Calculated properties

methylated amorphous SiO2 with 2.8 Si-CH3/nm² and 1.4 OH/nm² (model of SiOCH), reaction O-H* + APTES → O-Si(OEt)2(C3H8N)* + EtOH (APTES = (3-aminopropyl)triethoxysilane), lateral cell area: 1.45 nm² by rev-vdW-DF2//r2SCAN+rVV10 (remark: not checked against measurements; one patch of a glass that a learned potential made; the slab may have a lower form) -> energy of the adsorbed products relative to the separated reactants -0.93 eV, overall reaction energy, separated reactants to separated products -0.44 eV, energy of the separated products relative to the separated reactants, with surface annealing -0.81 eV, energy required to desorb the gaseous product 0.49 eV
EtOH adsorbed on Si(100)-(2×1), with one Cl on each dimer atom, non-dissociative adsorption, θ = 0.85 nm⁻² by rev-vdW-DF2//r2SCAN+rVV10 (remark: not checked against measurements) -> electronic adsorption energy ΔE_ads, exothermic negative -0.20 eV
a single Cu adatom on Mo(110) with Zn in a quarter of its top layer by transition-state theory on RPBE with r2SCAN+rVV10's prefactor (remark: not checked against measurements; the added element's arrangement is assumed) -> hopping rate per path in the easiest direction at 25 °C 240000 s⁻¹, hopping rate per path in the easiest direction at 100 °C 5.9e+06 s⁻¹, hopping rate per path in the easiest direction at 250 °C 2.3e+08 s⁻¹, hopping rate per path in the easiest direction at 400 °C 1.7e+09 s⁻¹
monoclinic HfO2 (P21/c), interstitial B, net spin 0 μB at charge +3 and 1 μB at charge +2, in a metastable form at charge +2 by HSE06 (remark: one charge is never the lowest (negative U); such values missed their lab check) -> ΔE_rel at q = +3, initial geometry q = +2 1.14 eV, Huang–Rhys factor on the q = +3 potential energy surface, starting from the q = +2 structure 33, effective harmonic phonon energy of the q = +3 potential energy curve in the +3/+2 configuration coordinate diagram 29 meV, effective harmonic phonon energy of the q = +2 potential energy curve in the +3/+2 configuration coordinate diagram 26 meV
cubic InP (indium phosphide) (F-43m), slip by 1/2[1-10] on the (111) plane, shuffle set by r2SCAN (remark: not checked against measurements) -> γ_us (normal relaxation only) 1016 mJ/m², normalized displacement at the GSFE curve maximum, with atoms relaxed only normal to the fault plane 0.5, theoretical shear strength from the maximum slope of the γ-surface slip path, with relaxation only perpendicular to the slip plane 8.16 GPa
InGaZnO4 (amorphous, 6.9 surface OH per nm²), surface O atom (bonded to H and Ga, and to Zr of the adsorbate; 0.7 Å below the adsorbate-free surface's top heavy atom) beside intact adsorbed ZrCl4, θ = 0.86 nm⁻² by r2SCAN+rVV10 (remark: one small patch, and a learned potential made the glass; the surface is metastable, as it has a lower form; a bond of the surface opens) -> r(O-H) 0.97 angstrom, r(O-Ga) 1.85 angstrom, bond length between surface O and adsorbate Zr 2.22 angstrom
clean surface of Al2O3 in the amorphous phase, surface Al atom (bonded to 4 O, and to Cl of the adsorbate; 1.0 Å below the adsorbate-free surface's top heavy atom) beside reacted HfCl4 (split into Cl3Hf (on Al and O) and Cl (on Al)), θ = 0.90 nm⁻² by HSE06 ΔSCF on r2SCAN+rVV10 geometries (remark: its lab check passed, but had no case like this; one small patch, and a learned potential made the glass; other products may be lower) -> Al 2p3/2 chemical shift referenced to the substrate's own Al 2p3/2 line 0.36 eV
cubic ZnTe (zinc telluride) (F-43m), (111) intrinsic stacking fault, 2% biaxial tensile strain in the plane by r2SCAN -> expansion normal to the fault plane 0.046 angstrom, electron potential-energy step across the fault, towards the cation face -0.009 eV
Ru(0001), with a quarter layer of O in hcp hollows (2×2), N atom (in C6H18N3Sn; bonded to 2 C and Sn; N-C 1.45 Å, N-Sn 2.06 Å) of reacted Sn(NMe2)4 (split into C6H18N3Sn (on Ru) and C2H6N (on Ru)), coverage 0.99 per nm² by r2SCAN ΔSCF on r2SCAN+rVV10 geometries (remark: its lab check passed, but had no case like this; other products may be lower) -> Fermi-referenced N 1s XPS binding energy calibrated to a single measured peak 397.59 eV
dissociation of adsorbed SiH3OCH3 into SiH2OCH3* and H* on Si-terminated TaSi2(10-12) by harmonic transition-state theory on r2SCAN+rVV10//rev-vdW-DF2 (remark: the same calculation in rev-vdW-DF2 missed its lab check on barriers) -> base-10 logarithm of the forward reaction rate constant in s⁻¹ at 200 °C 12.0, base-10 logarithm of the forward reaction rate constant in s⁻¹ at 300 °C 12.1, base-10 logarithm of the forward reaction rate constant in s⁻¹ at 400 °C 12.1, common logarithm of the reaction probability per molecule striking the surface from the gas at 300 °C 0.0
an isolated pair of neutral Ag and Cd atoms, lowest electronic state found, relative to the separate atoms by scalar-relativistic PBE0 (remark: not checked against measurements) -> two-body interaction energy at 2.4 Å separation -0.136 eV, two-body interaction energy at 2.6 Å separation -0.404 eV
reaction Rh(C2H4)2(Cp)* → Rh(cyclo[CCHCHCHCH])(C2H4)2* + H* on Rh(111) precovered with 10.2 O per nm², simulation cell of 1.57 nm² in the surface plane by rev-vdW-DF2 (remark: this method missed its lab check on clean surfaces' barriers; it binds differently on the clean surface) -> ΔE_TS relative to the clean surface (gas-phase reference for both) 0.23 eV
COOH(ads) → COH(ads) + O(ads) on the W(110) surface by rev-vdW-DF2 (remark: this method missed its lab check) -> E_TS − E_IS, with the adsorbed reactant as initial state 0.23 eV
gas-phase electron-impact dissociative ionization e + Si(NCO)3 → Si(NCO)2⁺ + NCO + 2e by ωB97M-V//ωB97X-D3(BJ) (remark: not checked against measurements) -> thermochemical onset at 0 K 12.23 eV
SiHBr3 on the Si-terminated C49-TiSi2(021) surface (a < c < b) by r2SCAN+rVV10//rev-vdW-DF2 (remark: the same calculation in rev-vdW-DF2 missed its lab check on binding energies) -> harmonic Gibbs free energy of adsorption at 10 Pa and 200 °C 0.86 eV, harmonic Gibbs free energy of adsorption at 10 Pa and 300 °C 1.11 eV, harmonic Gibbs free energy of adsorption at 10 Pa and 400 °C 1.37 eV
SiHI3(ads) → SiHI2(ads) + I(ads) on the Cu(111) surface by optB88-vdW//rev-vdW-DF2 (remark: the same calculation in rev-vdW-DF2 missed its lab check; it probably has a faster way to split; a reactant or product has no intact minimum) -> E_TS − E_IS, with the adsorbed reactant as initial state 0.03 eV, energy of the activated complex relative to the reactant in the gas phase -0.89 eV
Gd-doped polar orthorhombic Hf0.5Zr0.5O2 (Pca2₁) with Gd on 12.5% of cation sites and charge-compensating vacancies on 3.12% of O sites, 0 GPa, one Hf14Zr14Gd4O62 quasirandom supercell, spatially uniform +P to −P switching, tetragonal pathway by HSE06 on r2SCAN+rVV10 geometries (remark: not checked against measurements; the tetragonal structure is distorted; the reversed state isn't stable) -> energy barrier to the tetragonal phase 25.0 meV per formula unit
gaseous SnFI3, name: fluorotriiodotin by binary-encounter-Bethe (BEB) theory on Hartree-Fock orbitals with an ωB97M-V threshold (remark: not checked against measurements) -> σ_max (total electron-impact ionization) 18.3 Å², incident electron energy at maximum ionization cross section 60 eV
isolated neutral Kr–Pd atom pair, lowest electronic state found, head-on collision, vs. center-of-mass energy by scalar-relativistic LDA (remark: not checked against measurements) -> closest-approach distance at 1 eV 1.938 angstrom, closest-approach distance at 3 eV 1.814 angstrom, closest-approach distance at 10 eV 1.613 angstrom, closest-approach distance at 30 eV 1.390 angstrom, closest-approach distance at 100 eV 1.129 angstrom, closest-approach distance at 300 eV 0.902 angstrom
fluorinated wurtzite ZnO(10-10), with 11.9 F per nm², ligand transfer F* + Hacac → acac* + HF, which hands acac to a top Zn atom (originally bonded to 4 F and 1 O), 1.34 nm² cell by ωB97M-V//r2SCAN+rVV10 (remark: not checked against measurements; the surface is metastable, as it has a lower form) -> reactant adsorption energy before reaction (negative means binding) -1.24 eV, overall reaction energy, separated reactants to separated products -0.56 eV, ΔE_rxn (separated reactants → adsorbed products, before desorption) -0.70 eV, ΔE_des of the gaseous product 0.14 eV, reaction energy with the surface in its lowest-energy configuration found, separated reactants to separated products -0.85 eV
the reaction HCl* → Cl* + H* on Si-terminated tetragonal MoSi2(112) precovered with 3.2 Cl per nm², 1.24 nm² cell by harmonic transition-state theory on rev-vdW-DF2 (remark: this method missed its lab check on clean surfaces' barriers) -> base-10 logarithm of the forward reaction rate constant in s⁻¹ at 200 °C 9.6, base-10 logarithm of the forward reaction rate constant in s⁻¹ at 300 °C 10.1, base-10 logarithm of the forward reaction rate constant in s⁻¹ at 400 °C 10.5, log10 of the reverse rate constant in s⁻¹ at 300 °C, per site at unit coverages 0.9
amorphous In-Ga mixed oxide with a molar In-to-Ga ratio of 3:1, O atom (neighbours Ga at 1.82 Å (which has 4 O), In at 2.08 Å (5 O), In at 2.13 Å (5 O); 2.39 Å from the defect) at an O vacancy (charge +2; the missing O was bonded to 4 In; nearest metals In at 2.4 Å, In at 2.5 Å, In at 2.6 Å, In at 3.1 Å and In at 3.2 Å), broadened by 1 eV, energy scale aligned to the experimental peak of ZnO by r2SCAN with half a core hole (remark: not checked against measurements; a learned potential made the glass; includes a lasting rearrangement of the glass) -> oxygen K-edge photoabsorption cross section at peak 1 of 3 1.17 Mb, σ_abs at O K-edge peak 2 of 3 0.72 Mb, maximum cross-section of the 3rd of 3 peaks in the O K-edge absorption spectrum 0.64 Mb
a-InGaZnO (In:Ga:Zn = 1:1:2), O atom (neighbours Zn at 1.95 Å (which has 4 O), In at 2.18 Å (4 O), In at 2.19 Å (6 O), In at 2.23 Å (5 O); 2.85 Å from the defect) at an O vacancy (charge +1; the missing O was bonded to 2 In and 2 Zn; nearest metals Zn at 1.9 Å, In at 2.0 Å, In at 2.5 Å, Zn at 3.0 Å and Ga at 3.4 Å) by LAK on r2SCAN geometries (remark: not checked against measurements; a learned potential made the glass; this form is never the stable one in HSE06) -> isotropic ¹⁷O hyperfine constant a_iso -58.7 MHz, principal ¹⁷O hyperfine coupling constant of smallest magnitude -49.2 MHz, principal value of A(¹⁷O) with the second-largest magnitude -49.4 MHz, principal ¹⁷O HFCC (largest in magnitude) -77.5 MHz
reactant complex of the gas-phase oxidative addition Rh(hfac)(CO) + NH3 → RhH(hfac)(NH2)(CO), singlet; hfac: hexafluoroacetylacetonate by ωB97M-V//ωB97X-D3(BJ) (remark: not checked against measurements) -> enthalpy minus the summed enthalpies of the isolated reactants, all at 298 K -172.0 kJ/mol
Ga(OH)2(H2O)–PH2 + H2O (aqueous Ga–P cleavage, GaP cluster model), hydrolysis pathway, in pure water, 3 extra water molecules treated explicitly by PBE0-D3(BJ)/SMD//B3LYP-D4 (remark: this method missed its lab check; the change with temperature is unreliable; the metal has fewer neighbors than in many solids, so may react far more easily than its film; the metal may hold too few waters; ωB97M-V's barriers on metals are below measured ones) -> log10 of the per-bond transition state theory rate in s⁻¹ at 80 °C in pure H2O 4.2, log10 of the per-bond transition state theory rate in s⁻¹ at 160 °C in pure H2O 4.5
perovskite (SrTiO3)_4 containing 1 substitutional Hf at Ti positions, coherently strained (001) film, biaxial ε_∥ = -2%, P4 symmetry, referred to pseudocubic axes with b ≥ a by LDA (remark: not checked against measurements; for one orientation of the dopants) -> lattice parameter along the a axis 3.825 angstrom, lattice constant b 3.825 angstrom, c 3.995 angstrom, V_f.u. 58.44 Å³, ⟨B–X–B⟩ angle (B = octahedral cation, X = bridging anion) 166.8 °
Cd-doped polar orthorhombic HfO2 (Pca2₁) with Cd on 9.38% of cation sites and charge-compensating vacancies on 4.69% of O sites, cell and ions relaxed to zero stress, single Hf29Cd3O61 SQS cell by PBEsol (remark: not checked against measurements) -> cell parameter a 5.209 angstrom, b 5.041 angstrom, lattice parameter c 5.078 angstrom
polar orthorhombic (Pca21) Hf0.5Zr0.5O2, (011) film at +2% biaxial strain, one quasi-random Hf16Zr16O64 cell, single domain, axis 1 the long one and 3 along the polarization as counted from fluorite by PBEsol (remark: not checked against measurements) -> elastic constant C11 283 GPa, elastic constant C22 354 GPa, elastic constant C33 354 GPa, elastic constant C23 110 GPa, elastic constant C13 75 GPa, elastic constant C12 104 GPa
gas-phase reaction ScI2 → ScI + I by ωB97M(2)//PBE0-D3(BJ) (remark: not checked against measurements; a ground state's spin is unsure) -> enthalpy of bond dissociation at 298 K 365.7 kJ/mol
elementary step *SiH2I → *SiH2 + *I on the Ni/Si-terminated (010) facet of NiSi in the cell setting with b < a < c by harmonic transition-state theory on r2SCAN+rVV10//rev-vdW-DF2 (remark: the same calculation in rev-vdW-DF2 missed its lab check on barriers) -> base-10 logarithm of the forward reaction rate constant in s⁻¹ at 200 °C 11.3, base-10 logarithm of the forward reaction rate constant in s⁻¹ at 300 °C 11.5, base-10 logarithm of the forward reaction rate constant in s⁻¹ at 400 °C 11.6, log10 of the reverse rate constant in s⁻¹ at 300 °C, per site at unit coverages 2.4
gas-phase dissociation AlF3(NCMe) → AlF3 + MeCN, NCMe: acetonitrile by r2SCAN-D4//ωB97X-D3(BJ) (remark: not checked against measurements) -> bond cleavage energy at 0 K 1.40 eV
isolated neutral He–As atom pair, lowest-lying state found, taken as positive with the positive pole at As by scalar-relativistic r2SCAN -> μ(R = 0.3 Å) -0.71 D, μ(R = 0.35 Å) -0.86 D, μ(R = 0.4 Å) -1.04 D, μ(R = 0.45 Å) -1.26 D, μ(R = 0.5 Å) -1.46 D, μ(R = 0.6 Å) -1.69 D